First-principles data

When Li3Co2NiO6 (lithium cobalt nickel oxide) (space group No. 12) (-0.8% biaxial strain in the (001) plane) is calculated with PET-OMat-S (machine-learned potential), the energy relative to the unstrained cell is 0.790 meV/atom and the mean in-plane stress, positive in tension is -1.897 GPa.
When Mg2GaVP4 (magnesium gallium vanadium phosphide) (space group No. 82) (+1% biaxial strain in the (100) plane) is calculated with PET-OMAD-S (machine-learned potential), the energy relative to the unstrained cell is 0.869 meV/atom and the mean in-plane stress, positive in tension is 0.635 GPa.
We ran PBE on Sc2InGaO6 (scandium indium gallium oxide) (space group No. 8) (+1.5% uniaxial strain along [010]) and found that its energy relative to the unstrained cell is 1.607 meV/atom and its uniaxial stress, positive in tension is 2.765 GPa.
We ran LDA on PbSe (space group Cmcm) (+1.2% uniaxial strain along [100]) and found that its energy relative to the unstrained cell is 0.663 meV/atom and its uniaxial stress, positive in tension is 0.648 GPa.
We ran PET-OMat-S (machine-learned potential) on intermetallic Fe7Ni (space group No. 187) (-3% uniaxial strain along [0001], other dimensions held) and found that its energy relative to the unstrained cell is 12.17 meV/atom and its uniaxial stress, positive in tension is -13.48 GPa.
We ran MACE-MPA-0 (machine-learned potential) on intermetallic Li3Al2 (space group No. 166) (+2.4% biaxial strain in the (11-20) plane) and found that its energy relative to the unstrained cell is 5.613 meV/atom and its mean in-plane stress, positive in tension is 2.219 GPa.
When rutile SnO2 (space group No. 136) (+2% biaxial strain in the (110) plane) is calculated with r²SCAN, the energy relative to the unstrained cell is 15.59 meV/atom and the mean in-plane stress, positive in tension is 9.893 GPa.
We ran PBEsol on InGaAsSb (space group No. 160) (+1.5% uniaxial strain along [11-20]) and found that its energy relative to the unstrained cell is 1.420 meV/atom and its uniaxial stress, positive in tension is 1.093 GPa.
We ran PET-MAD-S 1.6 (machine-learned potential) on Pb2O3 (lead oxide) (space group No. 63) (-1% uniaxial strain along [100]) and found that its energy relative to the unstrained cell is 0.994 meV/atom and its uniaxial stress, positive in tension is -2.050 GPa.
We ran Tersoff (force field) on 21R-SiC (+1.6% biaxial strain in the (0001) plane, other dimensions held) and found that its energy relative to the unstrained cell is 9.713 meV/atom and its mean in-plane stress, positive in tension is 9.066 GPa.
When β-SnTe (-1% biaxial strain in the (001) plane) is calculated with LAK, the energy relative to the unstrained cell is 2.230 meV/atom and the mean in-plane stress, positive in tension is -1.199 GPa.
When an isolated sheet of PbSnO2 (lead tin oxide) (+4% biaxial strain in its plane) is calculated with LAK (remark: doubtful: the cell isn't fully relaxed), the energy relative to the unstrained cell is 22.01 meV/atom and the mean in-plane stress, positive in tension is 2.525 N/m.
We ran PET-OMat-S+D3(BJ) (machine-learned potential) on Mo4Se5Te3 (space group No. 156) (+3.6% biaxial strain in the (0001) plane) and found that its energy relative to the unstrained cell is 31.73 meV/atom and its mean in-plane stress, positive in tension is 6.281 GPa.
We ran PET-OMat-S (machine-learned potential) on intermetallic PtSn4 (space group No. 68) (+1.5% biaxial strain in the (001) plane, other dimensions held) and found that its energy relative to the unstrained cell is 3.928 meV/atom and its mean in-plane stress, positive in tension is 1.661 GPa.
When intermetallic Cu4Al3 (space group No. 12) (+1% biaxial strain in the (001) plane) is calculated with PET-OMat-S (machine-learned potential), the energy relative to the unstrained cell is 1.024 meV/atom and the mean in-plane stress, positive in tension is 1.230 GPa.
We ran PBE on ScInN2 (scandium indium nitride) (space group No. 166) (-2% biaxial strain in the (0001) plane) (remark: doubtful) and found that its energy relative to the unstrained cell is 13.62 meV/atom.
When hcp Mg (space group P63/mmc) (-2% biaxial strain in the (0001) plane) is calculated with PET-OMAD-S (machine-learned potential), the energy relative to the unstrained cell is 4.700 meV/atom and the mean in-plane stress, positive in tension is -1.785 GPa.
When Si2CO6 (space group No. 5) (+2.4% uniaxial strain along [010]) is calculated with MACE-MPA-0 (machine-learned potential), the energy relative to the unstrained cell is 2.634 meV/atom and the uniaxial stress, positive in tension is 3.277 GPa.
When SrBaTi2O6 (space group P4/mmm) (+2% biaxial strain in the (001) plane, other dimensions held) is calculated with rigid-ion Morse (force field), the energy relative to the unstrained cell is 10.73 meV/atom and the mean in-plane stress, positive in tension is 6.527 GPa.
When YScAl2O6 (yttrium scandium aluminum oxide) (space group No. 164) (-2.4% biaxial strain in the (10-10) plane) is calculated with PBEsol, the energy relative to the unstrained cell is 12.66 meV/atom and the mean in-plane stress, positive in tension is -7.622 GPa.
When ZrSn3S8 (space group R-3m) (+1.6% uniaxial strain along [0001], other dimensions held) is calculated with r2SCAN+D3(BJ)-ATM, the energy relative to the unstrained cell is 1.646 meV/atom and the uniaxial stress, positive in tension is 1.397 GPa.
We ran PBE on an isolated sheet of SnGeSe2 (+2% uniaxial strain along a shortest lattice vector) and found that its energy relative to the unstrained cell is 1.398 meV/atom and its uniaxial stress, positive in tension is 0.510 N/m.
We ran r²SCAN on MoN (molybdenum nitride) (space group No. 194) (+0.8% uniaxial strain along [0001]) and found that its energy relative to the unstrained cell is 1.239 meV/atom and its uniaxial stress, positive in tension is 5.045 GPa.
When TaNb3O8 (tantalum niobium oxide) (space group No. 65) (+2% biaxial strain in the (001) plane, other dimensions held) is calculated with PBE (remark: doubtful), the energy relative to the unstrained cell is 15.54 meV/atom.
When W2Mo2SSe7 (space group P3m1) (-0.8% biaxial strain in the (0001) plane) is calculated with GFN1-xTB (tight binding), the energy relative to the unstrained cell is 1.398 meV/atom and the mean in-plane stress, positive in tension is -1.480 GPa.
We ran LDA on BeZnSeTe (space group No. 25) (+2.4% biaxial strain in the (100) plane) and found that its energy relative to the unstrained cell is 5.684 meV/atom and its mean in-plane stress, positive in tension is 1.689 GPa.
We ran PBEsol on K2PtC2 (potassium platinum carbide) (space group No. 164) (-2% biaxial strain in the (0001) plane) and found that its energy relative to the unstrained cell is 3.869 meV/atom and its mean in-plane stress, positive in tension is -1.296 GPa.
When Mg2ZnO3 (magnesium zinc oxide) (space group No. 71) (-0.8% biaxial strain in the (010) plane) is calculated with PET-OMAD-S (machine-learned potential), the energy relative to the unstrained cell is 1.226 meV/atom and the mean in-plane stress, positive in tension is -2.596 GPa.
When MgCdZn4O6 (magnesium cadmium zinc oxide) (space group No. 10) (-0.8% biaxial strain in the (001) plane) is calculated with MACE-MPA-0 (machine-learned potential), the energy relative to the unstrained cell is 1.151 meV/atom and the mean in-plane stress, positive in tension is -2.225 GPa.
We ran PET-OMat-S (machine-learned potential) on GaAlN2 (space group P3m1) (-0.5% biaxial strain in the (0001) plane) and found that its energy relative to the unstrained cell is 0.751 meV/atom and its mean in-plane stress, positive in tension is -2.175 GPa.
We ran MACE-MPA-0 (machine-learned potential) on HfZrTi2O8 (hafnium zirconium titanium oxide) (space group No. 82) (+2.4% biaxial strain in the (001) plane) and found that its energy relative to the unstrained cell is 16.09 meV/atom and its mean in-plane stress, positive in tension is 9.333 GPa.
We ran PBEsol on Cu2InAlO4 (copper indium aluminum oxide) (space group No. 164) (-2% biaxial strain in the (10-10) plane) and found that its energy relative to the unstrained cell is 10.25 meV/atom and its mean in-plane stress, positive in tension is -7.080 GPa.